According to MACE-MPA-0 (machine-learned potential), Sn substituting for Si in orthorhombic ZnSiN2 in Pna21 (1 in 8) has a substitution energy of 3.99 eV.
At the N12 level, the (110) surface of MnGa2O4 in C2/m (8.6 Å film) (remark: not the ground state) shows a net moment of 0.71 μB/atom.
At the HSE06 level, the (11$\bar{2}$0) surface plane of Bi1 Cs1 S1 Te1 in R3m (13.0-Å-thick slab) shows an electron affinity of 2.15 eV.
According to HSE12s, the (110) surface of Pd2Au6Al in C2/m (8.7 Å film) has a calculated band gap of 0.00 eV.
At the PBEsol level, Cl6 Li1 Ti1 Tl2 in P$\bar{3}$m1 shows a bulk modulus of 13 GPa.
According to SevenNet-l3i5 (machine-learned potential), Ca2 Ni9 Sr1 in R$\bar{3}$m has an energy of formation of -0.14 eV/atom.
At the PBEsol level, Al1 B2 N2 P1 in I$\bar{4}$m2 shows a bulk modulus of 216 GPa.
At the r2SCAN level, the neutral Co vacancy in B4 Co4 Ta1 Y1 in P4/mmm (simulation box of 40 atoms) shows a density of states within about 0.4 eV of the Fermi level of 0.503 states/eV per atom.
According to r2SCAN, Y4CuIn in P21/m has a lattice constant a of 5.301 Å, a lattice constant b of 7.134 Å, a lattice constant c of 8.690 Å, a density of 5.470 g/cm³, a mean distance to the nearest neighbour of 2.902 Å and a β of the conventional cell of 99.43 °.
According to PET-OMat-S (machine-learned potential), Ca3 Fe1 O4 in Pm$\bar{3}$m has a bulk modulus of 108 GPa.
At the rev-vdW-DF2 level, I2 Pd1 Te1 in P2$_1$/m shows a volume of 30.7 Å³/atom.
At the HSE06 level, Pt replacing Pd (10-fold site) in As4 Co2 Pd2 Ti3 in Pm (1 out of 6) shows a substitution energy of 0.07 eV.